Relaxed structures from a DFT study of Si3N4 (P31c); α-Si3N4-type structure, in shear on (0001) along [11-20]

They can include metastable forms, forms that only their symmetry keeps from distorting, and reference structures, such as a clean host or a free molecule. Many lattices were held, and may come from another functional.

The crystal (Si3N4), relaxed in r2SCAN with its shear strain held at 1.4% and its other strains free:
{"group": "Cc", "cell": {"a": 7.745, "b": 13.432, "c": 5.617, "beta": 90.8}, "sites": [["N", "4a", 0.0003, 0, 0.4507], ["N", "4a", 0.1554, 0.1591, 0.6966], ["N", "4a", 0.1609, 0.1576, 0.1967], ["N", "4a", 0.1836, 0.4984, 0.696], ["N", "4a", 0.2826, 0.3278, 0.931], ["N", "4a", 0.3501, 0.3048, 0.431], ["N", "4a", 0.3675, 0.023, 0.4294], ["N", "4a", 0.4994, 0.1667, 0.1022], ["Si", "4a", 0.0404, 0.1266, 0.9491], ["Si", "4a", 0.17, 0.0837, 0.4499], ["Si", "4a", 0.203, 0.2847, 0.6572], ["Si", "4a", 0.2898, 0.4569, 0.951], ["Si", "4a", 0.3257, 0.2437, 0.1584], ["Si", "4a", 0.4713, 0.0412, 0.1577]]}

The crystal (Si3N4), relaxed in r2SCAN with its shear strain held at 3.5% and its other strains free:
{"group": "Cc", "cell": {"a": 7.733, "b": 13.451, "c": 5.619, "beta": 92.01}, "sites": [["N", "4a", 0.0008, 0, 0.4508], ["N", "4a", 0.1552, 0.1591, 0.697], ["N", "4a", 0.1608, 0.158, 0.1972], ["N", "4a", 0.1839, 0.4985, 0.6953], ["N", "4a", 0.2832, 0.3281, 0.9319], ["N", "4a", 0.3495, 0.3049, 0.4318], ["N", "4a", 0.3676, 0.0232, 0.4274], ["N", "4a", 0.4985, 0.1668, 0.1022], ["Si", "4a", 0.0403, 0.1265, 0.9477], ["Si", "4a", 0.1704, 0.084, 0.4499], ["Si", "4a", 0.2033, 0.2847, 0.6566], ["Si", "4a", 0.2901, 0.457, 0.9526], ["Si", "4a", 0.3253, 0.2436, 0.1593], ["Si", "4a", 0.471, 0.0415, 0.1573]]}

The crystal (Si3N4), relaxed in r2SCAN with its shear strain held at 7% and its other strains free:
{"group": "Cc", "cell": {"a": 7.712, "b": 13.487, "c": 5.624, "beta": 94.01}, "sites": [["N", "4a", 0.002, 0, 0.4512], ["N", "4a", 0.1553, 0.1592, 0.6977], ["N", "4a", 0.1607, 0.1588, 0.1983], ["N", "4a", 0.1842, 0.4984, 0.6938], ["N", "4a", 0.2843, 0.3286, 0.9336], ["N", "4a", 0.3485, 0.3052, 0.4328], ["N", "4a", 0.3675, 0.0236, 0.4238], ["N", "4a", 0.4967, 0.167, 0.1023], ["Si", "4a", 0.0403, 0.1262, 0.9455], ["Si", "4a", 0.171, 0.0845, 0.4499], ["Si", "4a", 0.2039, 0.2848, 0.6556], ["Si", "4a", 0.2907, 0.4571, 0.955], ["Si", "4a", 0.3247, 0.2436, 0.1609], ["Si", "4a", 0.4704, 0.042, 0.1564]]}

The crystal (Si3N4), relaxed in r2SCAN with its shear strain held at 10.5% and its other strains free:
{"group": "Cc", "cell": {"a": 7.686, "b": 13.533, "c": 5.632, "beta": 96.01}, "sites": [["N", "4a", 0.0036, 0, 0.4519], ["N", "4a", 0.1559, 0.1594, 0.6987], ["N", "4a", 0.1604, 0.1598, 0.1999], ["N", "4a", 0.1846, 0.4982, 0.692], ["N", "4a", 0.2853, 0.3294, 0.9354], ["N", "4a", 0.3471, 0.3059, 0.4336], ["N", "4a", 0.3671, 0.0236, 0.4196], ["N", "4a", 0.4945, 0.1673, 0.1025], ["Si", "4a", 0.0404, 0.1259, 0.9434], ["Si", "4a", 0.1719, 0.0851, 0.4502], ["Si", "4a", 0.2043, 0.2849, 0.6548], ["Si", "4a", 0.2915, 0.4574, 0.9574], ["Si", "4a", 0.3238, 0.2437, 0.1627], ["Si", "4a", 0.4696, 0.0427, 0.1549]]}

The crystal (Si3N4), relaxed in r2SCAN with its shear strain held at 14% and its other strains free:
{"group": "Cc", "cell": {"a": 7.656, "b": 13.582, "c": 5.646, "beta": 98.01}, "sites": [["N", "4a", 0.0054, 0, 0.4531], ["N", "4a", 0.1568, 0.1596, 0.6998], ["N", "4a", 0.1601, 0.1608, 0.2017], ["N", "4a", 0.185, 0.4978, 0.6899], ["N", "4a", 0.2864, 0.3301, 0.9376], ["N", "4a", 0.3455, 0.3068, 0.4341], ["N", "4a", 0.3664, 0.0236, 0.4145], ["N", "4a", 0.4922, 0.1677, 0.1028], ["Si", "4a", 0.0407, 0.1255, 0.9417], ["Si", "4a", 0.1729, 0.0857, 0.4507], ["Si", "4a", 0.2048, 0.285, 0.6543], ["Si", "4a", 0.2923, 0.4577, 0.9596], ["Si", "4a", 0.3229, 0.2441, 0.1646], ["Si", "4a", 0.4687, 0.0434, 0.1526]]}

The crystal (Si3N4), relaxed in r2SCAN with its shear strain held at 17.5% and its other strains free:
{"group": "Cc", "cell": {"a": 7.622, "b": 13.636, "c": 5.665, "beta": 99.99}, "sites": [["N", "4a", 0.0077, 0, 0.4544], ["N", "4a", 0.1581, 0.1599, 0.701], ["N", "4a", 0.1597, 0.1619, 0.2036], ["N", "4a", 0.1856, 0.4971, 0.6874], ["N", "4a", 0.2875, 0.331, 0.9401], ["N", "4a", 0.3433, 0.308, 0.4344], ["N", "4a", 0.3654, 0.0234, 0.4089], ["N", "4a", 0.4897, 0.1681, 0.1032], ["Si", "4a", 0.0409, 0.125, 0.9402], ["Si", "4a", 0.1742, 0.0863, 0.4513], ["Si", "4a", 0.2051, 0.2852, 0.6543], ["Si", "4a", 0.2935, 0.4582, 0.9616], ["Si", "4a", 0.3217, 0.2446, 0.1667], ["Si", "4a", 0.4676, 0.0442, 0.1497]]}

The crystal (Si3N4), relaxed in r2SCAN with its shear strain held at 21% and its other strains free:
{"group": "Cc", "cell": {"a": 7.581, "b": 13.699, "c": 5.689, "beta": 101.97}, "sites": [["N", "4a", 0.0102, 0.0001, 0.4558], ["N", "4a", 0.1594, 0.163, 0.2057], ["N", "4a", 0.1598, 0.1602, 0.7021], ["N", "4a", 0.1862, 0.4962, 0.6848], ["N", "4a", 0.2885, 0.3318, 0.9429], ["N", "4a", 0.3409, 0.3096, 0.4342], ["N", "4a", 0.3641, 0.023, 0.4029], ["N", "4a", 0.4871, 0.1687, 0.1039], ["Si", "4a", 0.0412, 0.1244, 0.9389], ["Si", "4a", 0.1757, 0.0871, 0.4521], ["Si", "4a", 0.2055, 0.2855, 0.6545], ["Si", "4a", 0.2945, 0.4586, 0.9638], ["Si", "4a", 0.3205, 0.2452, 0.169], ["Si", "4a", 0.4664, 0.0451, 0.1464]]}

The crystal (Si3N4), relaxed in r2SCAN with its shear strain held at 24.5% and its other strains free:
{"group": "Cc", "cell": {"a": 7.539, "b": 13.759, "c": 5.719, "beta": 103.92}, "sites": [["N", "4a", 0.0131, 0.0001, 0.4575], ["N", "4a", 0.159, 0.1641, 0.2079], ["N", "4a", 0.1619, 0.1605, 0.7031], ["N", "4a", 0.1868, 0.4949, 0.6822], ["N", "4a", 0.2895, 0.3329, 0.9461], ["N", "4a", 0.3379, 0.3113, 0.4337], ["N", "4a", 0.3625, 0.0225, 0.3962], ["N", "4a", 0.4844, 0.1693, 0.1044], ["Si", "4a", 0.0415, 0.1239, 0.9379], ["Si", "4a", 0.1775, 0.0878, 0.453], ["Si", "4a", 0.2058, 0.2857, 0.6553], ["Si", "4a", 0.2959, 0.4592, 0.966], ["Si", "4a", 0.3192, 0.246, 0.1712], ["Si", "4a", 0.4649, 0.0461, 0.1424]]}

The crystal (Si3N4), relaxed in r2SCAN with its shear strain held at 28% and its other strains free:
{"group": "Cc", "cell": {"a": 7.49, "b": 13.818, "c": 5.766, "beta": 105.83}, "sites": [["N", "4a", 0.016, 0.0001, 0.4581], ["N", "4a", 0.1587, 0.1647, 0.2091], ["N", "4a", 0.1647, 0.161, 0.7029], ["N", "4a", 0.1879, 0.4935, 0.6797], ["N", "4a", 0.29, 0.3338, 0.9502], ["N", "4a", 0.3342, 0.3133, 0.4321], ["N", "4a", 0.3612, 0.0222, 0.391], ["N", "4a", 0.4816, 0.17, 0.1063], ["Si", "4a", 0.0415, 0.1232, 0.9366], ["Si", "4a", 0.1795, 0.0886, 0.4537], ["Si", "4a", 0.2065, 0.2861, 0.6564], ["Si", "4a", 0.2972, 0.4598, 0.968], ["Si", "4a", 0.3175, 0.2468, 0.1738], ["Si", "4a", 0.4635, 0.0469, 0.1391]]}

The crystal (Si3N4), relaxed in r2SCAN with its shear strain held at 31.5% and its other strains free:
{"group": "Cc", "cell": {"a": 7.436, "b": 13.877, "c": 5.827, "beta": 107.68}, "sites": [["N", "4a", 0.0194, 0.0003, 0.4588], ["N", "4a", 0.1581, 0.1652, 0.2096], ["N", "4a", 0.1684, 0.1615, 0.7011], ["N", "4a", 0.1895, 0.4916, 0.6776], ["N", "4a", 0.2903, 0.3348, 0.9545], ["N", "4a", 0.3292, 0.3155, 0.4296], ["N", "4a", 0.3603, 0.022, 0.3866], ["N", "4a", 0.4787, 0.1707, 0.1091], ["Si", "4a", 0.0408, 0.1224, 0.9357], ["Si", "4a", 0.182, 0.0895, 0.4536], ["Si", "4a", 0.2072, 0.2863, 0.6583], ["Si", "4a", 0.2986, 0.4604, 0.9703], ["Si", "4a", 0.3155, 0.2479, 0.1764], ["Si", "4a", 0.4621, 0.0478, 0.1358]]}

The crystal (Si3N4), relaxed in r2SCAN with its shear strain held at 38.5% and its other strains free, with forces of up to 0.14 eV/Å left:
{"group": "Cc", "cell": {"a": 7.25, "b": 14.008, "c": 6.136, "beta": 110.64}, "sites": [["N", "4a", 0.0328, 0.0044, 0.4802], ["N", "4a", 0.1476, 0.1676, 0.2106], ["N", "4a", 0.2011, 0.4848, 0.6769], ["N", "4a", 0.2026, 0.1667, 0.6778], ["N", "4a", 0.2875, 0.3349, 0.9597], ["N", "4a", 0.3037, 0.3227, 0.4112], ["N", "4a", 0.3663, 0.0225, 0.3809], ["N", "4a", 0.4694, 0.1722, 0.1169], ["Si", "4a", 0.0198, 0.1158, 0.9604], ["Si", "4a", 0.1961, 0.0936, 0.4532], ["Si", "4a", 0.2072, 0.2871, 0.6568], ["Si", "4a", 0.2999, 0.4578, 0.9724], ["Si", "4a", 0.3055, 0.2515, 0.1756], ["Si", "4a", 0.4606, 0.0493, 0.1244]]}

The crystal (Si3N4), relaxed in r2SCAN with its shear strain held at 36.75% and its other strains free:
{"group": "Cc", "cell": {"a": 7.309, "b": 13.963, "c": 6.013, "beta": 110.08}, "sites": [["N", "4a", 0.0283, 0.0022, 0.4695], ["N", "4a", 0.1523, 0.1668, 0.2098], ["N", "4a", 0.185, 0.1644, 0.6881], ["N", "4a", 0.1964, 0.487, 0.6758], ["N", "4a", 0.2898, 0.3355, 0.96], ["N", "4a", 0.3144, 0.3201, 0.4194], ["N", "4a", 0.3627, 0.0225, 0.3826], ["N", "4a", 0.4726, 0.1716, 0.1148], ["Si", "4a", 0.0313, 0.1192, 0.9452], ["Si", "4a", 0.1894, 0.0922, 0.4533], ["Si", "4a", 0.2075, 0.2871, 0.6593], ["Si", "4a", 0.3003, 0.4597, 0.9722], ["Si", "4a", 0.3095, 0.2501, 0.1775], ["Si", "4a", 0.4604, 0.0487, 0.1295]]}

The crystal (Si3N4), relaxed in r2SCAN with its shear strain held at 35% and its other strains free:
{"group": "Cc", "cell": {"a": 7.366, "b": 13.932, "c": 5.926, "beta": 109.37}, "sites": [["N", "4a", 0.0241, 0.0011, 0.4632], ["N", "4a", 0.1558, 0.166, 0.2098], ["N", "4a", 0.1764, 0.1629, 0.6949], ["N", "4a", 0.1926, 0.4891, 0.6761], ["N", "4a", 0.2902, 0.3355, 0.9587], ["N", "4a", 0.3216, 0.3182, 0.4245], ["N", "4a", 0.3606, 0.0221, 0.3833], ["N", "4a", 0.4752, 0.1713, 0.1125], ["Si", "4a", 0.037, 0.1209, 0.9387], ["Si", "4a", 0.186, 0.0909, 0.4536], ["Si", "4a", 0.2076, 0.2867, 0.6596], ["Si", "4a", 0.2998, 0.4605, 0.9721], ["Si", "4a", 0.3124, 0.2492, 0.1779], ["Si", "4a", 0.4607, 0.0485, 0.1322]]}

The crystal (Si3N4), relaxed in PBEsol with its shear strain held at 1.4% and its other strains free:
{"group": "Cc", "cell": {"a": 7.768, "b": 13.478, "c": 5.636, "beta": 90.8}, "sites": [["N", "4a", 0.0003, 0, 0.9511], ["N", "4a", 0.1554, 0.1595, 0.6968], ["N", "4a", 0.1615, 0.1578, 0.1969], ["N", "4a", 0.183, 0.4982, 0.6962], ["N", "4a", 0.2831, 0.3281, 0.9309], ["N", "4a", 0.3501, 0.3052, 0.4309], ["N", "4a", 0.367, 0.0228, 0.4292], ["N", "4a", 0.4994, 0.1667, 0.1011], ["Si", "4a", 0.0408, 0.1266, 0.9493], ["Si", "4a", 0.1699, 0.0839, 0.4502], ["Si", "4a", 0.2031, 0.2853, 0.6571], ["Si", "4a", 0.2897, 0.4571, 0.9514], ["Si", "4a", 0.3265, 0.244, 0.1582], ["Si", "4a", 0.4703, 0.0414, 0.1576]]}

The crystal (Si3N4), relaxed in PBEsol with its shear strain held at 3.5% and its other strains free:
{"group": "Cc", "cell": {"a": 7.757, "b": 13.496, "c": 5.637, "beta": 92.01}, "sites": [["N", "4a", 0.0008, 0, 0.4513], ["N", "4a", 0.1551, 0.1596, 0.6971], ["N", "4a", 0.1615, 0.1582, 0.1974], ["N", "4a", 0.1832, 0.4983, 0.6956], ["N", "4a", 0.2837, 0.3283, 0.9318], ["N", "4a", 0.3496, 0.3053, 0.4316], ["N", "4a", 0.367, 0.0231, 0.4273], ["N", "4a", 0.4985, 0.1668, 0.1011], ["Si", "4a", 0.0407, 0.1265, 0.9478], ["Si", "4a", 0.1702, 0.0842, 0.4501], ["Si", "4a", 0.2035, 0.2853, 0.6564], ["Si", "4a", 0.2899, 0.4571, 0.9531], ["Si", "4a", 0.3262, 0.2439, 0.1591], ["Si", "4a", 0.47, 0.0417, 0.1574]]}

The crystal (Si3N4), relaxed in PBEsol with its shear strain held at 7% and its other strains free:
{"group": "Cc", "cell": {"a": 7.734, "b": 13.536, "c": 5.642, "beta": 94.01}, "sites": [["N", "4a", 0.0021, 0, 0.4517], ["N", "4a", 0.1552, 0.1597, 0.6979], ["N", "4a", 0.1613, 0.1589, 0.1986], ["N", "4a", 0.1836, 0.4982, 0.6943], ["N", "4a", 0.2848, 0.3289, 0.9334], ["N", "4a", 0.3484, 0.3056, 0.4325], ["N", "4a", 0.3669, 0.0233, 0.4236], ["N", "4a", 0.4966, 0.167, 0.1011], ["Si", "4a", 0.0407, 0.1262, 0.9454], ["Si", "4a", 0.1709, 0.0847, 0.4502], ["Si", "4a", 0.2041, 0.2853, 0.6553], ["Si", "4a", 0.2905, 0.4573, 0.9558], ["Si", "4a", 0.3255, 0.2439, 0.1607], ["Si", "4a", 0.4694, 0.0423, 0.1566]]}

The crystal (Si3N4), relaxed in PBEsol with its shear strain held at 10.5% and its other strains free:
{"group": "Cc", "cell": {"a": 7.707, "b": 13.58, "c": 5.65, "beta": 96.01}, "sites": [["N", "4a", 0.0036, 0, 0.4525], ["N", "4a", 0.1559, 0.1598, 0.699], ["N", "4a", 0.161, 0.16, 0.2001], ["N", "4a", 0.184, 0.498, 0.6924], ["N", "4a", 0.2858, 0.3296, 0.9353], ["N", "4a", 0.347, 0.3063, 0.4332], ["N", "4a", 0.3664, 0.0234, 0.4193], ["N", "4a", 0.4947, 0.1673, 0.1013], ["Si", "4a", 0.0408, 0.1259, 0.9432], ["Si", "4a", 0.1717, 0.0853, 0.4505], ["Si", "4a", 0.2047, 0.2854, 0.6544], ["Si", "4a", 0.2912, 0.4575, 0.9583], ["Si", "4a", 0.3247, 0.244, 0.1623], ["Si", "4a", 0.4685, 0.043, 0.1551]]}

The crystal (Si3N4), relaxed in PBEsol with its shear strain held at 14% and its other strains free:
{"group": "Cc", "cell": {"a": 7.677, "b": 13.631, "c": 5.661, "beta": 98.01}, "sites": [["N", "4a", 0.0055, 0, 0.4538], ["N", "4a", 0.1569, 0.16, 0.7002], ["N", "4a", 0.1606, 0.1611, 0.2021], ["N", "4a", 0.1844, 0.4975, 0.6904], ["N", "4a", 0.287, 0.3304, 0.9374], ["N", "4a", 0.3454, 0.3073, 0.4338], ["N", "4a", 0.3656, 0.0233, 0.4138], ["N", "4a", 0.4922, 0.1677, 0.1015], ["Si", "4a", 0.0411, 0.1254, 0.9413], ["Si", "4a", 0.1727, 0.0858, 0.4511], ["Si", "4a", 0.2052, 0.2856, 0.6538], ["Si", "4a", 0.2921, 0.4579, 0.9609], ["Si", "4a", 0.3237, 0.2444, 0.1642], ["Si", "4a", 0.4676, 0.0437, 0.1526]]}

The crystal (Si3N4), relaxed in PBEsol with its shear strain held at 17.5% and its other strains free:
{"group": "Cc", "cell": {"a": 7.637, "b": 13.692, "c": 5.677, "beta": 100.0}, "sites": [["N", "4a", 0.0077, 0.0001, 0.4553], ["N", "4a", 0.1586, 0.1603, 0.7016], ["N", "4a", 0.16, 0.1623, 0.2044], ["N", "4a", 0.1848, 0.4969, 0.688], ["N", "4a", 0.2881, 0.3312, 0.9398], ["N", "4a", 0.3435, 0.3087, 0.434], ["N", "4a", 0.3645, 0.0229, 0.4079], ["N", "4a", 0.4896, 0.1682, 0.1017], ["Si", "4a", 0.0417, 0.1249, 0.9396], ["Si", "4a", 0.174, 0.0865, 0.4519], ["Si", "4a", 0.2056, 0.2858, 0.6534], ["Si", "4a", 0.2931, 0.4582, 0.9633], ["Si", "4a", 0.3225, 0.2449, 0.1663], ["Si", "4a", 0.4664, 0.0446, 0.1498]]}

The crystal (Si3N4), relaxed in PBEsol with its shear strain held at 21% and its other strains free:
{"group": "Cc", "cell": {"a": 7.597, "b": 13.753, "c": 5.699, "beta": 101.99}, "sites": [["N", "4a", 0.0104, 0, 0.4565], ["N", "4a", 0.1597, 0.1633, 0.2065], ["N", "4a", 0.1603, 0.1607, 0.7028], ["N", "4a", 0.1854, 0.496, 0.6854], ["N", "4a", 0.2891, 0.3322, 0.9429], ["N", "4a", 0.3408, 0.3102, 0.4338], ["N", "4a", 0.363, 0.0225, 0.4015], ["N", "4a", 0.4869, 0.1689, 0.1024], ["Si", "4a", 0.0419, 0.1244, 0.9381], ["Si", "4a", 0.1757, 0.0872, 0.4529], ["Si", "4a", 0.2061, 0.2861, 0.6537], ["Si", "4a", 0.2944, 0.4588, 0.9656], ["Si", "4a", 0.3212, 0.2455, 0.1685], ["Si", "4a", 0.4651, 0.0455, 0.1464]]}

The crystal (Si3N4), relaxed in PBEsol with its shear strain held at 24.5% and its other strains free:
{"group": "Cc", "cell": {"a": 7.553, "b": 13.814, "c": 5.729, "beta": 103.95}, "sites": [["N", "4a", 0.0131, 0, 0.4572], ["N", "4a", 0.1594, 0.1642, 0.2085], ["N", "4a", 0.1624, 0.1611, 0.7036], ["N", "4a", 0.1861, 0.4948, 0.6828], ["N", "4a", 0.29, 0.3332, 0.9464], ["N", "4a", 0.3377, 0.312, 0.4332], ["N", "4a", 0.3615, 0.0221, 0.3952], ["N", "4a", 0.4842, 0.1695, 0.1035], ["Si", "4a", 0.0423, 0.1239, 0.9366], ["Si", "4a", 0.1776, 0.0878, 0.4538], ["Si", "4a", 0.2067, 0.2864, 0.6544], ["Si", "4a", 0.2957, 0.4593, 0.9679], ["Si", "4a", 0.3198, 0.2462, 0.171], ["Si", "4a", 0.4636, 0.0464, 0.1429]]}

The crystal (Si3N4), relaxed in PBEsol with its shear strain held at 28% and its other strains free:
{"group": "Cc", "cell": {"a": 7.503, "b": 13.876, "c": 5.769, "beta": 105.88}, "sites": [["N", "4a", 0.0159, 0.0001, 0.4575], ["N", "4a", 0.1591, 0.165, 0.21], ["N", "4a", 0.1651, 0.1615, 0.7039], ["N", "4a", 0.1869, 0.4934, 0.6802], ["N", "4a", 0.2906, 0.3342, 0.9506], ["N", "4a", 0.334, 0.3141, 0.432], ["N", "4a", 0.3598, 0.0216, 0.3889], ["N", "4a", 0.4815, 0.1702, 0.1054], ["Si", "4a", 0.0425, 0.1232, 0.9349], ["Si", "4a", 0.1796, 0.0886, 0.4546], ["Si", "4a", 0.2076, 0.2867, 0.6556], ["Si", "4a", 0.297, 0.46, 0.9703], ["Si", "4a", 0.3182, 0.2471, 0.1737], ["Si", "4a", 0.462, 0.0473, 0.1393]]}

The crystal (Si3N4), relaxed in PBEsol with its shear strain held at 31.5% and its other strains free:
{"group": "Cc", "cell": {"a": 7.453, "b": 13.93, "c": 5.822, "beta": 107.75}, "sites": [["N", "4a", 0.0191, 0.0001, 0.4571], ["N", "4a", 0.1587, 0.1654, 0.2103], ["N", "4a", 0.1689, 0.1619, 0.7027], ["N", "4a", 0.1878, 0.4913, 0.6786], ["N", "4a", 0.291, 0.3355, 0.9554], ["N", "4a", 0.3292, 0.3163, 0.43], ["N", "4a", 0.3585, 0.0212, 0.3837], ["N", "4a", 0.4788, 0.1712, 0.1081], ["Si", "4a", 0.0423, 0.1226, 0.9327], ["Si", "4a", 0.1821, 0.0894, 0.4546], ["Si", "4a", 0.2087, 0.287, 0.6576], ["Si", "4a", 0.2985, 0.461, 0.9736], ["Si", "4a", 0.3161, 0.2482, 0.1765], ["Si", "4a", 0.4602, 0.0484, 0.136]]}

The crystal (Si3N4), relaxed in PBEsol with its shear strain held at 35% and its other strains free:
{"group": "Cc", "cell": {"a": 7.392, "b": 13.975, "c": 5.898, "beta": 109.54}, "sites": [["N", "4a", 0.0229, 0.0004, 0.4571], ["N", "4a", 0.1567, 0.166, 0.2091], ["N", "4a", 0.1753, 0.1628, 0.6987], ["N", "4a", 0.19, 0.4886, 0.6767], ["N", "4a", 0.2916, 0.3367, 0.9614], ["N", "4a", 0.3222, 0.3191, 0.4267], ["N", "4a", 0.3584, 0.0214, 0.381], ["N", "4a", 0.4758, 0.1721, 0.1125], ["Si", "4a", 0.0407, 0.1218, 0.9304], ["Si", "4a", 0.1849, 0.0908, 0.4535], ["Si", "4a", 0.2099, 0.2877, 0.6601], ["Si", "4a", 0.3002, 0.462, 0.9763], ["Si", "4a", 0.3134, 0.2495, 0.1797], ["Si", "4a", 0.4582, 0.0492, 0.1338]]}

The crystal (Si3N4), relaxed in PBEsol with its shear strain held at 38.5% and its other strains free, with forces of up to 0.11 eV/Å left:
{"group": "Cc", "cell": {"a": 7.253, "b": 14.03, "c": 6.073, "beta": 110.93}, "sites": [["N", "4a", 0.0335, 0.0026, 0.4731], ["N", "4a", 0.1469, 0.1678, 0.2075], ["N", "4a", 0.1947, 0.1662, 0.686], ["N", "4a", 0.1988, 0.4838, 0.6765], ["N", "4a", 0.291, 0.3368, 0.9646], ["N", "4a", 0.3051, 0.3235, 0.4137], ["N", "4a", 0.3639, 0.0229, 0.3808], ["N", "4a", 0.4703, 0.1724, 0.119], ["Si", "4a", 0.0289, 0.1185, 0.9412], ["Si", "4a", 0.1922, 0.0937, 0.4523], ["Si", "4a", 0.2098, 0.2889, 0.6574], ["Si", "4a", 0.3016, 0.4605, 0.9768], ["Si", "4a", 0.306, 0.2516, 0.178], ["Si", "4a", 0.4574, 0.0493, 0.1299]]}

The crystal (Si3N4), relaxed in PBEsol with its shear strain held at 36.12% and its other strains free:
{"group": "Cc", "cell": {"a": 7.357, "b": 13.995, "c": 5.942, "beta": 110.04}, "sites": [["N", "4a", 0.0255, 0.0009, 0.461], ["N", "4a", 0.1551, 0.1664, 0.2091], ["N", "4a", 0.1789, 0.1635, 0.6956], ["N", "4a", 0.1918, 0.4876, 0.6764], ["N", "4a", 0.2912, 0.3369, 0.9624], ["N", "4a", 0.3186, 0.32, 0.424], ["N", "4a", 0.3591, 0.0215, 0.3799], ["N", "4a", 0.4743, 0.1723, 0.1138], ["Si", "4a", 0.0384, 0.1211, 0.9329], ["Si", "4a", 0.1868, 0.0914, 0.4535], ["Si", "4a", 0.2099, 0.2878, 0.6601], ["Si", "4a", 0.3006, 0.4618, 0.9764], ["Si", "4a", 0.3118, 0.25, 0.1796], ["Si", "4a", 0.4579, 0.0494, 0.1324]]}

The crystal (Si3N4), relaxed in RPBE with its shear strain held at 1.4% and its other strains free:
{"group": "Cc", "cell": {"a": 7.838, "b": 13.598, "c": 5.686, "beta": 90.8}, "sites": [["N", "4a", 0.0003, 0, 0.9501], ["N", "4a", 0.1547, 0.1594, 0.6957], ["N", "4a", 0.1616, 0.1574, 0.1958], ["N", "4a", 0.1836, 0.4979, 0.6952], ["N", "4a", 0.2824, 0.3278, 0.9318], ["N", "4a", 0.3501, 0.3048, 0.4318], ["N", "4a", 0.3677, 0.0231, 0.4302], ["N", "4a", 0.4994, 0.1667, 0.1026], ["Si", "4a", 0.0404, 0.1267, 0.9485], ["Si", "4a", 0.1701, 0.0837, 0.4494], ["Si", "4a", 0.2028, 0.2851, 0.658], ["Si", "4a", 0.2898, 0.4569, 0.9505], ["Si", "4a", 0.3262, 0.2437, 0.1591], ["Si", "4a", 0.4709, 0.0414, 0.1584]]}

The crystal (Si3N4), relaxed in RPBE with its shear strain held at 3.5% and its other strains free:
{"group": "Cc", "cell": {"a": 7.828, "b": 13.614, "c": 5.688, "beta": 92.01}, "sites": [["N", "4a", 0.0008, 0, 0.4502], ["N", "4a", 0.1545, 0.1594, 0.6961], ["N", "4a", 0.1616, 0.1577, 0.1963], ["N", "4a", 0.1838, 0.498, 0.6945], ["N", "4a", 0.283, 0.3281, 0.9326], ["N", "4a", 0.3496, 0.3048, 0.4325], ["N", "4a", 0.3677, 0.0233, 0.4283], ["N", "4a", 0.4985, 0.1668, 0.1026], ["Si", "4a", 0.0403, 0.1265, 0.9471], ["Si", "4a", 0.1704, 0.084, 0.4493], ["Si", "4a", 0.2031, 0.285, 0.6573], ["Si", "4a", 0.2901, 0.457, 0.952], ["Si", "4a", 0.326, 0.2436, 0.16], ["Si", "4a", 0.4706, 0.0417, 0.1581]]}

The crystal (Si3N4), relaxed in RPBE with its shear strain held at 7% and its other strains free:
{"group": "Cc", "cell": {"a": 7.807, "b": 13.651, "c": 5.693, "beta": 94.01}, "sites": [["N", "4a", 0.0019, 0, 0.4506], ["N", "4a", 0.1546, 0.1595, 0.6968], ["N", "4a", 0.1615, 0.1584, 0.1974], ["N", "4a", 0.1842, 0.4979, 0.6932], ["N", "4a", 0.2841, 0.3286, 0.9342], ["N", "4a", 0.3485, 0.3051, 0.4333], ["N", "4a", 0.3677, 0.0236, 0.4249], ["N", "4a", 0.4967, 0.167, 0.1027], ["Si", "4a", 0.0402, 0.1263, 0.9449], ["Si", "4a", 0.171, 0.0844, 0.4494], ["Si", "4a", 0.2036, 0.2851, 0.6563], ["Si", "4a", 0.2907, 0.4571, 0.9546], ["Si", "4a", 0.3253, 0.2436, 0.1615], ["Si", "4a", 0.4701, 0.0422, 0.1573]]}

The crystal (Si3N4), relaxed in RPBE with its shear strain held at 10.5% and its other strains free:
{"group": "Cc", "cell": {"a": 7.782, "b": 13.694, "c": 5.703, "beta": 96.01}, "sites": [["N", "4a", 0.0034, 0, 0.4512], ["N", "4a", 0.1552, 0.1595, 0.6978], ["N", "4a", 0.1613, 0.1594, 0.1988], ["N", "4a", 0.1846, 0.4977, 0.6914], ["N", "4a", 0.285, 0.3293, 0.9361], ["N", "4a", 0.3471, 0.3057, 0.434], ["N", "4a", 0.3672, 0.0237, 0.4209], ["N", "4a", 0.4947, 0.1672, 0.1029], ["Si", "4a", 0.0403, 0.1259, 0.9429], ["Si", "4a", 0.1718, 0.085, 0.4496], ["Si", "4a", 0.2041, 0.2851, 0.6555], ["Si", "4a", 0.2914, 0.4574, 0.957], ["Si", "4a", 0.3246, 0.2437, 0.1631], ["Si", "4a", 0.4693, 0.0429, 0.1559]]}

The crystal (Si3N4), relaxed in RPBE with its shear strain held at 14% and its other strains free:
{"group": "Cc", "cell": {"a": 7.752, "b": 13.748, "c": 5.715, "beta": 98.01}, "sites": [["N", "4a", 0.0052, 0.0001, 0.4522], ["N", "4a", 0.1564, 0.1598, 0.6988], ["N", "4a", 0.1608, 0.1605, 0.2006], ["N", "4a", 0.185, 0.4973, 0.6895], ["N", "4a", 0.2861, 0.33, 0.9381], ["N", "4a", 0.3456, 0.3066, 0.4344], ["N", "4a", 0.3665, 0.0236, 0.4161], ["N", "4a", 0.4924, 0.1676, 0.1031], ["Si", "4a", 0.0405, 0.1255, 0.9409], ["Si", "4a", 0.1728, 0.0856, 0.4501], ["Si", "4a", 0.2045, 0.2853, 0.655], ["Si", "4a", 0.2923, 0.4576, 0.9594], ["Si", "4a", 0.3235, 0.244, 0.165], ["Si", "4a", 0.4684, 0.0436, 0.1538]]}
